compound & space group & functional & wavelength of the reflectance dip [nm] & reflectivity at the dip [%] \\
\hline
Sc8As3Te4S & R-3m, #166 & r2SCAN & 470 & 29 \\
YNi2Sn & Fm-3m & r2SCAN & 400 & 35 \\
RbOs2O6 & Fd-3m & r2SCAN & 520 & 12 \\
La4As2SeS & Imma & r2SCAN+rVV10 & 390 & 24 \\
Hf5Fe3 & P4/mmm & r2SCAN & 480 & 47 \\
LaIrPtGe2 & P4/nmm & r2SCAN & 600 & 43 \\
intermetallic Ca2Cu3Al5 & Ibam, #72 & r2SCAN & 410 & 46 \\
intermetallic TiPdPt & Pnma, #62 & r2SCAN & 490 & 51 \\
intermetallic Zr3Ni2PdZn3 & P-62m, #189 & r2SCAN & 740 & 44 \\
CuAl2Se4 (copper aluminum selenide) & I-42m, #121 & r2SCAN & 720 & 8 \\
intermetallic AgAuZn6 & R-3, #148 & r2SCAN & 650 & 65 \\
La3Zr2TaN6 (lanthanum zirconium tantalum nitride) & C2/m, #12 & r2SCAN & 480 & 12 \\
Ag3Te2 (silver telluride) & Ibam, #72 & r2SCAN & 680 & 17 \\
CaZrSb & I4/mmm & r2SCAN+rVV10 & 600 & 33 \\
intermetallic CaScPt2Zn & I-4m2, #119 & r2SCAN & 580 & 37 \\
intermetallic VFe2Zn & Fm-3m, #225 & r2SCAN & 410 & 50 \\
CaNiGeN & P4/nmm, #129 & r2SCAN & 640 & 32 \\
intermetallic CaIrZn & Imma, #74 & r2SCAN & 400 & 40 \\
intermetallic Ag12Ga3Sn & P4/mmm, #123 & r2SCAN & 440 & 53 \\
La2Al3Si (lanthanum aluminum silicide) & Pmm2, #25 & r2SCAN & 460 & 45 \\
ScAu & Cmcm & r2SCAN & 410 & 37 \\
LiAg3Cl6 & Cmmm & r2SCAN & 740 & 15 \\
intermetallic BaLaGa & P4/nmm, #129 & r2SCAN & 620 & 50 \\
Ba2NiTaO6 (barium nickel tantalum oxide) & Fm-3m, #225 & r2SCAN+U & 640 & 1 \\